crystal	system	method	remark	result
a-HfO2 (6.7 OH/nm²)	trimethylindium adsorbed on a full inhibitor layer of butanethiol (bound by BuSH + OH* → C4H9S* + H2O; 3.3 per nm²), less one molecule per cell,, simulation cell cross-section 1.19 nm²	HSE06-D3(BJ)//r²SCAN+rVV10	not checked against measurements; one patch of a glass that a learned potential made	adsorption energy of the intact molecule, negative when bound -1.11 eV
a-SiO2 (4.1 OH/nm²)	reaction [C7H5O2]* + HfCl4 → Cl* + [C7H5O2]HfCl3 at a full inhibitor layer of benzoic acid (bound by PhCOOH + OH* → C7H5O2* + H2O; 3.4 per nm²), less one molecule per cell,, simulation cell cross-section 1.45 nm²	ωB97M-V//r²SCAN+rVV10	not checked against measurements; one patch of a glass that a learned potential made; the slab has a lower form	overall reaction energy, separated reactants to separated products 0.57 eV
bare (0001) face of ruthenium	reaction HfCp2Me2 → C12H15Hf* + H* (by C-H scission; HfCp2Me2 = bis(cyclopentadienyl)dimethylhafnium) at a full inhibitor layer of aniline (bound by aniline → C6H6N* + ½ H2; 1.9 per nm²), supercell area 1.57 nm², p_gas = 10 Pa	transition-state theory on optB88-vdW//r²SCAN+rVV10	not checked against measurements; assumes that the H is carried off; with estimated vibrations	log10 of the net rate per site in s⁻¹ at 150 °C, ignoring competing reactions 3.1; log10 of the net rate per site in s⁻¹ at 250 °C, ignoring competing reactions 1.9; log10 of the net rate per site in s⁻¹ at 350 °C, ignoring competing reactions 1.0
TiN (100), bare	reaction [C6H6N]* + TiBr4 → Br* + [C6H6N]TiBr3 at a full inhibitor layer of aniline (bound by aniline → C6H6N* + ½ H2; 4.5 per nm²), supercell area 1.78 nm², p_gas = 10 Pa	transition-state theory on rev-vdW-DF2//r²SCAN+rVV10	not checked against measurements; other bonds change too; with estimated vibrations	log10 of the reverse rate constant in s⁻¹ at 400 °C 2.8
bare (110) face of tungsten	reaction [C4H9S]* + MoF6 → F* + [C4H9S]MoF5* at a full inhibitor layer of butanethiol (bound by BuSH → C4H9S* + ½ H2; 6.1 per nm²), simulation cell cross-section 1.48 nm²	r²SCAN+rVV10	-	reacting Mo···S separation at the transition state 2.44 Å; reacting Mo···F separation at the transition state 2.49 Å; reacting F···W separation at the transition state 2.15 Å; reacting S···W separation at the transition state 3.06 Å
bare Cu(111)	reaction [C4H9S]* + Ru(tmm)(CO)3 → [C4H9S]Ru(tmm)(CO)2* + CO (Ru(tmm)(CO)3 = tricarbonyl(trimethylenemethane)ruthenium) at a full inhibitor layer of butanethiol (bound by BuSH → C4H9S* + ½ H2; 6.1 per nm²), 1.48 nm² cell, gas at 10 Pa	transition-state theory on rev-vdW-DF2//r²SCAN+rVV10	not checked against measurements; from a constrained structure, not a true saddle; with estimated vibrations	base-10 logarithm of the unimolecular rate constant from the adsorbed state in s⁻¹ at 250 °C -61.7